Calculated properties

3C-silicon carbide in No. 216, phosphorus–vacancy defect pair (PSi–VSi), 3C polytype, charge 0, spin 3/2, about Cs symmetry, nucleus: C with 3 Si at 1.83 to 1.84 Å, 3.38 Å from the atom with the most spin, mean of 2 alike | r²SCAN on HSE06 geometries (remark: in a test radical the isotropic part was over 25% off the all-electron value) | isotropic ¹³C hyperfine coupling a: 58.3 MHz | axial ¹³C hyperfine coupling b (A∥ = a + 2b): 19.4 MHz
non-crystalline HfOF$_{2}$, reaction Hf(CO)2* + 4 F* → Hf vacancy + HfF4(CO)2(g) at a top Hf atom (originally bonded to 6 F), 1.39 nm² slab cell | ωB97M-V//r²SCAN+rVV10 (remark: not checked against measurements; a state may be metastable; one site of one small amorphous model) | desorption energy of the etch product: 3.22 eV
Ta2C in P-3m1, Zn migration by the interstitial mechanism | r²SCAN (remark: not checked against measurements) | migration barrier (within the (001) plane): 3.60 eV | upper bound on the migration barrier (in all three dimensions): 4.37 eV | solution energy at the highest saddle (against bulk Zn): 8.46 eV
HfZrO$_{4}$ (HZO) in No. 7, tantalum dopant on a hafnium site (TaHf), polar orthorhombic phase, Hf and Zr in alternate (001) planes, charge -2, spin 1/2, about C1 symmetry, nucleus: Zr with 7 O at 2.04 to 2.25 Å, 3.4 Å from the atom with the most spin | DD-PBE0 on HSE06 geometries (remark: this charge is never the stable one) | net spin on the atom (in its Voronoi cell): 0.014 electrons
corundum (alumina), rhenium dopant on an aluminum site (ReAl), spin-polarized, total moment 3 μB at charge state +1 and 2 μB at charge state 0 | HSE06 (remark: such barriers missed their lab check, and real ones can be far lower) | Marcus capture barrier (electron capture at charge +1): 1.22 eV
non-crystalline GaF$_{3}$, reaction Ga* + 3 F* + H(Me2amd)(g) → Ga vacancy + GaF2(Me2amd)(g) + HF(g) (Me2amd = N,N'-dimethylacetamidinate) at a top Ga atom (originally bonded to 5 F), 1.39 nm² slab cell | rev-vdW-DF2//r²SCAN+rVV10 (remark: r2SCAN+rVV10 missed its lab check on which materials etch; one site of one small amorphous model) | overall reaction energy per atom removed: 1.78 eV
SiCl4 adsorbed on Si-terminated PtSi(011) (axes b < a < c) precovered with 5.7 Cl per nm², 1.58 nm² cell | RPBE//rev-vdW-DF2 (remark: the same calculation in rev-vdW-DF2 missed its lab check on clean surfaces; the surface itself rearranges) | adsorption energy (negative if bound): 0.17 eV | change in adsorption energy from the clean surface (positive if weaker): -0.08 eV
the gas-phase ligand exchange Cu(acac)2 + AlI3 → Cu(acac)I + Al(acac)I2, acac: acetylacetonate | ωB97X-D3(BJ) | Cu-I distance (new bond in the first product): 2.40 Å | Cu-I Mayer bond order (new bond in the first product): 1.16 | Hirshfeld charge on the Cu in the first product: 0.54 e | Al-O distance (new bond in the second product): 1.80 Å | Al-O Mayer bond order (new bond in the second product): 1.59 | Hirshfeld charge on the Al in the second product: 0.38 e
amorphous oxide with a metal composition of In:Ga:Zn = 1:3:2, Zn atom (bonded to 5 O; 3.17 Å from the defect) at an O vacancy (charge 0; the missing O was bonded to 1 In and 2 Ga; nearest metals Ga at 1.6 Å, Ga at 1.8 Å, In at 2.5 Å, Ga at 3.0 Å and Zn at 3.2 Å) | r²SCAN (remark: such values missed their lab check; a learned potential made the glass) | quadrupole coupling C_Q of ⁶⁷Zn: 20.7 MHz | field-gradient asymmetry η: 0.64
tetragonal Ta (tantalum) in No. 136, interstitial boron (B$_{i}$) diffusion, highest-energy TS for 3D migration, B neighbors: 5 Ta | r²SCAN | shortest B-Ta distance: 2.14 Å | distance of B from the nearest ideal Ta site: 1.78 Å | length of B's hop: 1.58 Å
interstitial H defect in the near-interface region of an amorphous Al$_{2}$O$_{3}$/monolayer MoS$_{2}$ stack, 5.7 Å deep in the amorphous Al$_{2}$O$_{3}$ measured from interface #2, number of bonds: 1 to O for charge +1 e, 2 to Al for charge -1 e | HISS (remark: one site in one model; a metastable level in HSE06; the same calculation in HSE06 missed its lab check) | transition level above valence band of monolayer MoS2 (0/-1): 0.44 eV
Al2SiO5 on GaN(0001), Al atom (bonded to 5 O at 1.75 to 1.96 Å; bonded to the added O; 2.8 Å into the amorphous Al2SiO5 from the interface at the Ga face (0001) of GaN) at a Ga dangling bond (backed by three N) with added OH (charge 0; 0.2 Å into the amorphous Al2SiO5 from the interface at the Ga face (0001) of GaN) in a stack | HSE06 ΔSCF (remark: atoms' shifts narrowly missed their lab check; one small model of the interface; the frozen core made Al's shifts 12% off in test molecules) | core-level Al 2p binding-energy shift (relative to the mean line inside the amorphous Al2SiO5 without the defect): -0.81 eV
beta-Si3N4 in P63/m, As on N's site, 6h N site, charge -2, As relaxed off the site, no free-carrier scattering, 1e20 defects/cm³, averaged over directions | HSE06 (partly with r²SCAN force constants) + T-matrix and Boltzmann transport (remark: the same calculation in r2SCAN missed its lab check on dopants that give free carriers; may not be converged in the phonon mesh; this method makes the pure crystal's conductivity far too high) | lattice thermal conductivity at 300 K (with only the defect's mass change): 99.7 W/(m K)
(01$\bar{1}$2) surface of InF$_{3}$, ligand transfer F* + NbCl5 → Cl* + NbFCl4, which hands Cl to a top In atom (originally bonded to 6 F), 1.17 nm² slab cell | rev-vdW-DF2//r²SCAN+rVV10 (remark: not checked against measurements) | adsorption energy before reaction (negative if bound): -1.39 eV | reaction energy (from the separated reactants to the separated products): -0.57 eV
Cp–SiI$_{3}$ bond breaking, cyclo[CH(SiI$_{3}$)CHCHCHCH]* → (Cp)* + SiI$_{3}$*, on Ni/Si-terminated NiSi (010) (lattice parameters b < a < c) | optB88-vdW//rev-vdW-DF2 (remark: the same calculation in rev-vdW-DF2 missed its lab check) | activation barrier from the adsorbed reactant: 0.98 eV | energy of the transition state relative to the gas-phase reactant: -1.53 eV
zinc-blende indium phosphide, oxygen–oxygen defect pair (OP–OP), defect charge +2, point group C2v | r²SCAN (remark: the structure may be metastable in r2SCAN) | mean distance from O to 3 In neighbours (for the other of the defect's two O, 64-site cell, one k-point): 2.219 Å | mean distance from O to 3 In neighbours (for one of the defect's two O, 64-site cell, one k-point): 2.204 Å | net spin moment: 0 μB